DFT results

O3-NaScO2 (R-3m), neutral missing Sc atom (v_{Sc}), calculated in a cell of 28 atoms by BLYP => total spin moment m_s of the cell 3 μB, largest local magnetic moment (spin contribution) 0.312 μB
GeSi2 (P-3m1), Bi substituting for Ge, under +1% of biaxial strain in the (0001) plane ({111} on the underlying cubic axes), 1 in 8 by HSE06 => calculated widest gap in the density of states around E_F 0.559 eV, calculated energy separation between the highest filled and lowest empty states 0.000 eV
BaSrTi2O6 (Cm) by HSE06 => calculated widest gap in the density of states around E_F 3.436 eV, calculated energy separation between the highest filled and lowest empty states 3.436 eV; vs observed: Ba0.5Sr0.5TiO3 (alloy, Pm-3m): optical gap = 3.2 eV (film, spin-coated at 8000 rpm on Si, annealed at 850 C, Tauc plot from reflectance)
BiSb3Te6, Br replacing Te (Br_{Te}) (site 1 of 6) in a sheet, substituted fraction x = 1/12 by PET-OMat-S (machine-learned potential) => substitutional energy -0.37 eV
InGa6Sb7 (Imm2) by PBEsol => cell parameter a 4.367 Å, lattice parameter b 30.56 Å, c lattice constant 6.163 Å
HfWO4 (Pc) by LAK => DOS within ~0.4 eV of E_F 0.316 states/eV per atom
CaYPS (Pmmm), neutral missing S atom (v_{S}), 32-atom supercell, -1.6% in-plane biaxial strain, (100)-oriented in the ordered crystal's frame by PBEsol => average outward breathing displacement of the defect's nearest neighbours 0.048 Å, maximum atomic displacement in the host lattice 0.096 Å
TiCrC2 (R-3m), (11-20) surface, 4.4 Å film by PBEsol => E_surf 3.26 J m⁻²
ZrPtSi2 (Pmc2_1) by PBEsol (remark: without LO-TO splitting) => ω_max(Γ) 362 1/cm
ordered Ba0.25Sr0.75FCl (I4mm) by PBE => formation enthalpy -3.26 eV per atom
SnNbS4 (P3m1), In replacing Nb (In_{Nb}), substituted fraction x = 1/4 by rev-vdW-DF2 => cell parameter a 3.605 Å, c lattice constant 11.70 Å, mean dopant-site bond length (CN = 6) 2.623 Å, ΔV_atom/V_atom 3.448 %
Pd2Au3 (C2/m) by PBEsol => cell parameter a 9.379 Å, lattice parameter b 2.863 Å, c lattice constant 6.945 Å, ρ 16.51 g cm⁻³, mean distance to the closest neighbouring atom 2.799 Å, β angle of the conventional unit cell 119.9 deg
ordered Mg2Sn0.5Si0.5O4 (F-43m) by PW91 (remark: doubtful: it includes the strain energy of another functional's geometry) => formation enthalpy -2.49 eV per atom
W2MoS3Se3 (Cm), isolated sheet, 2-layer stack by PBE+D3(BJ) (remark: doubtful) => electron affinity 4.03 eV
InS (P63/mmc), sheet, 4 layers by PBE+D3(BJ) => electron affinity 4.85 eV
ordered Sn0.2Si0.3Ge0.5 (Cm) by HSE06@PBE => calculated widest gap in the density of states around E_F 0.876 eV, calculated energy separation between the highest filled and lowest empty states 0.876 eV
ordered Hf0.25Zr0.25Ti0.5O2 (P2) by PBEsol => ρ 5.373 g cm⁻³, mean distance to the closest neighbouring atom 1.949 Å, cell parameter a 5.477 Å, lattice parameter b 5.492 Å, c lattice constant 5.745 Å, β angle of the conventional unit cell 118.1 deg
NiO (R-3m), F substituting for O, 1 in 14 by WC (remark: doubtful) => total spin moment m_s of the cell 0.000 μB, largest local magnetic moment (spin contribution) 1.288 μB
ordered In0.75Ga0.25Te (I-42m), (100) surface, slab thickness = 8.2 Å by LDA => E_surf 0.27 J m⁻²
Cd6Te3SSe2 (Cm) by SevenNet-l3i5 (machine-learned potential) => mean atomic volume 32.4 Å^3/atom
ordered Hf0.4Ti0.6N (Immm), (001) surface, slab thickness = 15.3 Å by PBEsol => E_surf 3.16 J m⁻²
2H-LiNbS2 (P63/mmc), (10-10) surface, 14.4 Å film by PBEsol => workfunction 4.66 eV
AlNbO4 (I-4m2) by mBJ => calculated energy gap 2.37 eV
ordered InAs0.25P0.75 (P-43m), Si replacing P (Si_{P}), substituted fraction x = 1/12 by PBE => cell parameter a 6.023 Å, mean dopant-site bond length (CN = 4) 2.587 Å, ΔV_atom/V_atom 0.437 %
CdSnS3 (R-3), Tl replacing Cd (Tl_{Cd}), substituted fraction x = 1/6 by PBEsol+D3(BJ) (remark: doubtful: the moment doesn't fit the electron count, so bands are partly filled on this k-mesh) => total spin moment m_s of the cell 0.869 μB, largest local magnetic moment (spin contribution) 0.182 μB
half-Heusler TiCoSb (F-43m), neutral Ti vacancy, 24-atom cell by r²SCAN => calculated widest gap in the density of states around E_F 0.355 eV, calculated energy separation between the highest filled and lowest empty states 0.000 eV
ordered Sc0.5Ga0.5N (P3m1) by PBE => mean atomic volume 13.2 Å^3/atom
TaNbO5 (P2_1/m), P replacing O (P_{O}) (next to 1 Nb and 1 Ta), substituted fraction x = 1/20 by r²SCAN (remark: doubtful: it includes the strain energy of another functional's geometry) => substitutional energy 6.49 eV
ordered ZnS0.2Se0.6Te0.2 (Imm2), (010) surface, slab thickness = 8.0 Å by PBEsol => calculated energy gap 1.52 eV
CsO2 (I4/mmm), neutral missing Cs atom (v_{Cs}), -2% biaxial (001) strain, 24-atom supercell, Cs-rich conditions by PBEsol => formation energy E_f 3.47 eV
InGa3Se4 (Cm), sheet, 1 layer by HSE06@PBE => calculated energy gap 2.58 eV
ordered Ga0.5Al0.5Sb (Cm) by PBE => cell parameter a 14.57 Å, lattice parameter b 4.396 Å, c lattice constant 7.607 Å, ρ 4.710 g cm⁻³, mean distance to the closest neighbouring atom 2.689 Å, β angle of the conventional unit cell 100.1 deg